CuMoO₄-III, O 1s core electrons, reference: IrO2, in space group 136
functional: r²SCAN
E_B measured from E_VBM: 528.65 eV
XPS chemical shift: -1.35 eV
initial-state core-level shift: -2.16 eV
final-state relaxation component of ΔBE: 0.81 eV

3R-NbS₂ [R3m], S 2p3/2 core electrons
functional: HSE
E_B measured from E_VBM: 160.40 eV

Sr₂CoMoO₆ [C2/m], Sr 3d5/2 core electrons
functional: r2SCAN+U
E_B measured from E_VBM: 132.42 eV

SrAg2V4O12 [P4/nbm], O 1s core level, reference: IrO2, in space group 136
functional: r²SCAN
E_B measured from E_VBM: 528.96 eV
XPS chemical shift: -1.04 eV
initial-state core-level shift: -2.10 eV
final-state relaxation component of ΔBE: 1.06 eV

BaSi₂O₅ [Pnma], Si 2p core electrons, reference: silicon, in space group 227
functional: r²SCAN
E_B measured from E_VBM: 99.77 eV
XPS chemical shift: 0.98 eV
initial-state core-level shift: -1.50 eV
final-state relaxation component of ΔBE: 2.48 eV

Ag₃SbBr₂F₆ [C2/m], Ag 3d core electrons, reference: silver, in space group 225
functional: r²SCAN
E_B measured from E_VBM: 367.36 eV
XPS chemical shift: -0.94 eV
initial-state core-level shift: -2.90 eV
final-state relaxation component of ΔBE: 1.96 eV

BaV₁₀O₁₅ [Cmce], Ba 3d5/2 core electrons
functional: r2SCAN+U
E_B measured from E_VBM: 778.93 eV

ZnIn₄P₄S [R3m], P 2p3/2 core electrons
functional: HSE
E_B measured from E_VBM: 127.87 eV